In3Ge [I4/mmm, No. 139] (lattice fixed to that of In3Sn) was studied in BEEF-vdW (remark: doubtful), where its average DOS within approximately ±0.2 eV of the Fermi level equals 0.529 states/eV per atom.
AlB2-type niobium diboride was studied in vdW-DF3-opt2, where its average DOS within approximately ±0.2 eV of the Fermi level equals 0.356 states/eV per atom and its average Fermi velocity equals 8.032 10⁵ m/s.
Within GGA-PBEsol, IrPt2 [I4/mmm] is found to have an average DOS within approximately ±0.2 eV of the Fermi level of 1.728 states/eV per atom, an average Fermi velocity of 3.754 10⁵ m/s, a direction-averaged ω_p of 7.870 eV, an intraband plasma frequency ω_p (E ∥ ab) of 7.862 eV, a Drude ħω_p (c-axis component) of 7.887 eV and a (ρλ)_avg over directions of 3.874 10⁻¹⁶ Ω m².
Within r²SCAN, SnSc4N2Se [P-6m2, No. 187] is found to have an average DOS within approximately ±0.2 eV of the Fermi level of 0.349 states/eV per atom.
Within LDA, Mn3Fe [Pm-3m] is found to have an average DOS within approximately ±0.2 eV of the Fermi level of 1.407 states/eV per atom and an average Fermi velocity of 3.291 10⁵ m/s.
Within r²SCAN, trigonal barium disilicide [P-3m1, No. 164] (uniaxial [0001] strain of +2.4%, laterally clamped) is found to have an average DOS within approximately ±0.2 eV of the Fermi level of 0.253 states/eV per atom, an average Fermi velocity of 5.588 10⁵ m/s and a σ (uniaxial, tension positive) of 1.888 GPa.
PtVNb6 [Pm-3, No. 200] was studied in HSE, where its average DOS within approximately ±0.2 eV of the Fermi level equals 0.936 states/eV per atom.
SnPdAg2 [Amm2, No. 38] (lattice fixed to that of Ag2InSn) was studied in HISS, where its average DOS within approximately ±0.2 eV of the Fermi level equals 0.243 states/eV per atom and its average Fermi velocity equals 7.942 10⁵ m/s.
Ru3WNbTa [Pm, No. 6] was studied in BLYP, where its average DOS within approximately ±0.2 eV of the Fermi level equals 0.448 states/eV per atom.
Within LDA, AlZr2N [R-3m, No. 166] (lattice fixed to that of Ti2AlN) is found to have an average DOS within approximately ±0.2 eV of the Fermi level of 0.293 states/eV per atom and an average Fermi velocity of 5.091 10⁵ m/s.
GaAlCu6 [P-6m2, No. 187] was studied in SCAN+rVV10, where its average DOS within approximately ±0.2 eV of the Fermi level equals 0.292 states/eV per atom.
CrB-type zirconium monosilicide was studied in LDA, where its average DOS within approximately ±0.2 eV of the Fermi level equals 0.272 states/eV per atom and its average Fermi velocity equals 5.092 10⁵ m/s.
Al3Ti2 [P4/m, No. 83] was studied in LAK, where its average DOS within approximately ±0.2 eV of the Fermi level equals 0.560 states/eV per atom.
Within GGA-PBEsol, AuNb2C [R3m, No. 160] is found to have an average DOS within approximately ±0.2 eV of the Fermi level of 0.670 states/eV per atom, an average Fermi velocity of 3.873 10⁵ m/s, a VRH shear modulus G of 71.06 GPa, a VRH-averaged elastic modulus E of 191.6 GPa, an elastic modulus C11 of 305.2 GPa and an elastic modulus C12 of 140.8 GPa.
Within LDA, Sn2GeSi2 [R-3m, No. 166] (under biaxial strain of +1.6% in the (0001) plane) is found to have an average DOS within approximately ±0.2 eV of the Fermi level of 0.129 states/eV per atom, an E(ε) − E(0) of 5.084 meV atom⁻¹ and an avg. in-plane stress (+ = tension) of 1.925 GPa.
Pd3Pt2 [I4/mmm, No. 139] was studied in r²SCAN-L, where its average DOS within approximately ±0.2 eV of the Fermi level equals 2.004 states/eV per atom.
CuAgCaSi2 [I-4m2, No. 119] (under 3 GPa pressure) was studied in r²SCAN, where its average DOS within approximately ±0.2 eV of the Fermi level equals 0.262 states/eV per atom.
Within LDA, TiZr2N [P63/mmc, No. 194] is found to have an average DOS within approximately ±0.2 eV of the Fermi level of 0.999 states/eV per atom.
Within r²SCAN, MoTa4 [R-3m, No. 166] is found to have an average DOS within approximately ±0.2 eV of the Fermi level of 1.003 states/eV per atom.
In3SbTe2 (IST) [I4/mmm, No. 139] was studied in r²SCAN, where its average DOS within approximately ±0.2 eV of the Fermi level equals 0.323 states/eV per atom.
Within rSCAN, PtRhMo2 [Pmmm, No. 47] is found to have an average DOS within approximately ±0.2 eV of the Fermi level of 0.720 states/eV per atom and an average Fermi velocity of 4.407 10⁵ m/s.
Within HISS+SOC, NbRuIr [P63/mmc] is found to have an average DOS within approximately ±0.2 eV of the Fermi level of 0.347 states/eV per atom.
Ag3Sb [Pmmn, No. 59] was studied in vdW-DF-cx, where its average DOS within approximately ±0.2 eV of the Fermi level equals 0.227 states/eV per atom.
CoCuGa2 [I-4m2] was studied in GGA-PBEsol, where its average DOS within approximately ±0.2 eV of the Fermi level equals 0.369 states/eV per atom and its average Fermi velocity equals 4.953 10⁵ m/s.